galena (PbS) (Fm-3m)
functional: DFT-HSE06
calculated direct band gap: 0.723 eV
observed: smallest direct gap = 0.41 eV (rocksalt, 300 K, direct)

rhombohedral CdHgSSe (#160)
functional: SCAN
remark: doubtful: the gap is so narrow that the bands may be crossed or inverted
calculated direct band gap: 0.046 eV